First-principles data

Formula; Space group; Theory; Energy of formation [eV/atom]
SnTlSe3; P-1, #2; r2SCAN+rVV10; -0.4
Rb5P4; C2/m, #12; r2SCAN+rVV10; -0.5
ErV6Sn6; P6/mmm; r2SCAN; -0.3
GaZn2Ag4; Cmmm, #65; r2SCAN; 0.0